Within DFT-r2SCAN, triclinic B2 Li1 Na1 O4 (space group P-1) is found to have a density of 2.36 g/cm³ and a cohesive energy of 5.76 eV/atom.

ThHfSe4 (space group P2/m) was studied in r2SCAN+rVV10, where its volume equals 29 Å³ per atom.

rhombohedral O8 Pa1 Th3 (space group R-3m) was studied in DFT-HSE06, where its net magnetic moment equals 0.0 μB per atom.

Within DFT-r2SCAN, orthorhombic Cs1 Ni1 O2 (space group Cmce) is found to have a density of 4.94 g/cm³ and a cohesive energy of 4.01 eV/atom.